DFT results

Within r2SCAN+rVV10, C$_{2}$H$_{2}$ on unpassivated, bare W(110) (coverage 0.88 per nm², intact) is found to have a shortest adsorbate–surface C–W distance of 2.15 Å, a largest Δd(C-C) on adsorption of 0.236 Å and a largest adsorption-induced change in C-H bond length of 0.032 Å.